Calculated properties

formula; case; method; remark; result
clean (110) facet of W; "reaction Hf(NMe2)4 → C8H23HfN4* + H* (by C-H scission; Hf(NMe2)4 = tetrakis(dimethylamido)hafnium) at a full inhibitor layer of 1-hexene (bound by BuCHCH2 → C6H11* + ½ H2; 3.4 per nm²), A = 1.48 nm², P = 10 Pa"; transition-state theory on r2SCAN+rVV10; "not checked against measurements; assumes that the H is carried off; the inhibitors move aside, over an unknown barrier; with estimated vibrations"; "log10 of the net turnover frequency in s⁻¹ at 150 °C, neglecting competing reactions -14.1; log10 of the net turnover frequency in s⁻¹ at 250 °C, neglecting competing reactions -12.7; log10 of the net turnover frequency in s⁻¹ at 350 °C, neglecting competing reactions -11.7"
α-cristobalite SiO2(101) with a surface Si-H density of 4.9 nm⁻²; bis(ethylbenzene)molybdenum adsorbed, simulation cell cross-section 1.63 nm²; transition-state theory on rev-vdW-DF2//r2SCAN+rVV10; not checked against measurements; log10[k_des,mol (s⁻¹)] at 150 °C 12.9
a-HfO2 with a surface OH coverage of 6.7 per nm²; "reaction Hf(NMe2)4 → HfC8H24N4(H)* (in which the surface's O-H bond parts, with what it took from the surface in brackets; Hf(NMe2)4 = tetrakis(dimethylamido)hafnium) at a full inhibitor layer of HCOOH (bound by HCOOH + OH* → CHO2* + H2O; 6.7 per nm²), less one molecule per cell,, A = 1.19 nm², P = 10 Pa"; transition-state theory on optB88-vdW//r2SCAN+rVV10; "not checked against measurements; an unconfirmed saddle; one patch of a glass that a learned potential made; with estimated vibrations"; base-10 logarithm of the unimolecular rate constant from the adsorbed state in s⁻¹ at 250 °C 4.9
clean (0001) facet of Ru; "reaction CCTBA → C12H9Co2O6* + H* (by C-H scission; CCTBA = dicobalt hexacarbonyl tert-butylacetylene) at a full inhibitor layer of butanethiol (bound by BuSH → C4H9S* + ½ H2; 5.7 per nm²), less one molecule per cell,, simulation cell cross-section 1.57 nm²"; rev-vdW-DF2//r2SCAN+rVV10; not checked against measurements; ΔE_rxn (separated reactants → adsorbed products) 1.89 eV
clean (100) facet of Cu; "reaction MoCl5 → MoCl4* + Cl* at a full inhibitor layer of butanethiol (bound by BuSH → C4H9S* + ½ H2; 5.9 per nm²), simulation cell cross-section 1.01 nm²"; r2SCAN+rVV10; "not checked against measurements; a product has no bond to the surface, and might desorb"; ΔE_rxn (separated reactants → adsorbed products) -0.88 eV
clean TiN(100) surface; "reaction Ru(EtCp)2 → C14H17Ru* + H* (by C-H scission, on the surface's metal atoms; Ru(EtCp)2 = bis(ethylcyclopentadienyl)ruthenium) at a full inhibitor layer of 1-octanethiol (bound by OctSH → C8H17S* + ½ H2; 5.6 per nm²), less one molecule per cell,, A = 1.78 nm², P = 10 Pa"; transition-state theory on r2SCAN+rVV10; "not checked against measurements; from a constrained structure, not a true saddle; the final products' energy is unknown; the reference layer relaxed to a lower form; with estimated vibrations"; "log10 of the net turnover frequency in s⁻¹ at 150 °C, neglecting competing reactions -28.9; log10 of the net turnover frequency in s⁻¹ at 250 °C, neglecting competing reactions -23.6; log10 of the net turnover frequency in s⁻¹ at 350 °C, neglecting competing reactions -19.9"